formula & symmetry & system & theory & remark & substitution energy [eV] \\
\hline
ordered InP0.25As0.25Sb0.5 & I-42m & Sn_In center, 1 in 16 & PBEsol & doubtful & 0.3 \\